DFT results

Within DFT-HSE06, the (010) Ca₃PdCu surface (No. 11) (8.3 Å film) is found to have a calculated electronic band gap of 0.0 eV. the (11-20) ordered Cs₀.₅K₀.₅ZnAs surface (No. 164) (4.2 Å film) was studied in HSE12, where its calculated electronic band gap equals 2.0 eV. the (10-10) MgLaAu₂Zn₂ surface (No. 164) (3.9 Å film) was studied in DFT-r2SCAN, where its calculated electronic band gap equals 0.0 eV. Within DFT-r2SCAN, the (10-10) NiAs-type CoS surface (14.3 Å film) is found to have a calculated electronic band gap of 0.0 eV. Li3PS2O2 (Fmm2) was studied in DSH, where its calculated electronic band gap equals 5.6 eV. the (100) GdCu₂Si₂ surface (No. 139) (4.0 Å film) was studied in PBEsol+SOC, where its calculated electronic band gap equals 0.0 eV. In experiments on Sb2Se3 (phase not stated), the band gap is 1.2 eV (direct, approximate). Within N12-SX, Sb₂Se₃ (No. 164) is found to have a calculated electronic band gap of 0.6 eV. PtCu₂ (No. 141) was studied in DFT-PBEsol, where its calculated electronic band gap equals 0.0 eV.